Computed values

compound & space group & case & expt. & theory & remark & result \\
\hline
TaSnPtS₆ & Cm, #8 & - & - & optB86b-vdW & - & density of states within about 0.2 eV of the Fermi level 0.413 states/eV per atom \\
SrBi₂Al₂O₇ & R32, #155 & Ge_{Al} defect, site fraction 1/8 & - & LDA & doubtful: it includes the strain energy of another functional's geometry & substitution energy 4.58 eV \\
ilmenite-type ZnTiO3 & R-3 & V substituting for Zn, 1 in 14 & undoped ZnTiO3 (R-3): band gap = 3.06 eV & PBEsol & - & calculated widest gap near the Fermi level 2.510 eV; calculated gap between filled and empty levels 0.407 eV \\
Rb5Cl4I & C2/m & (100) surface, 6.8 Å film & - & r2SCAN & - & electron affinity 1.30 eV \\
RuRh2Co2Al5 & Cm & (010) surface, 6.2 Å film & - & r²SCAN+rVV10 & - & density of states within about 0.2 eV of the Fermi level 0.602 states/eV per atom \\
Nb₃Mo₅CN₇ & Pm, #6 & neutral Nb_{Mo} defect (site 1 of 5), 32-atom supercell, referenced to the pure elements & - & rev-vdW-DF2 & doubtful: it includes the strain energy of another functional's geometry & formation energy -1.37 eV \\
InPS₂Se₂ & C2, #5 & (100) surface, film thickness 14.7 Å & - & r²SCAN-L & - & electron affinity 4.24 eV \\
TeP₂O₆F₂ & P3̄, #147 & - & - & HLE16 & - & calculated band gap 4.19 eV \\
Ti₄AuC₂As & P6̄m2, #187 & Ag_{Au} defect, site fraction 1/4 & - & r2SCAN & - & lattice constant a 3.127 Å; lattice constant c 12.85 Å; mean distance from the doped site to its 12 nearest neighbours 3.004 Å; change in volume per atom 0.168 % \\
Rh₂MoO₆ & P4₂/mnm, #136 & (001) surface, film thickness 9.0 Å & - & HISS & doubtful & electron affinity 3.41 eV \\
IrRhSn & Pnma, #62 & - & - & r2SCAN & - & formation energy -0.17 eV per atom \\
BaPtZn & P6₃/mmc, #194 & - & - & r2SCAN & - & lattice constant a 4.434 Å; lattice constant c 9.187 Å \\
Ru₃CoNi₂ & Cm, #8 & (010) surface, film thickness 5.2 Å & - & PBEsol & - & work function 4.70 eV \\
YNiCuZn & R3m, #160 & (112̄0) surface, film thickness 8.3 Å & - & r2SCAN & - & surface energy 1.48 J/m² \\
ScTiNi₄Ga₂ & Amm2, #38 & - & - & r2SCAN & - & volume 13.6 Å³ per atom \\
HfZrNb₂Sn₂ & I4mm, #107 & - & - & r2SCAN & - & lattice constant a 4.048 Å; lattice constant c 15.43 Å \\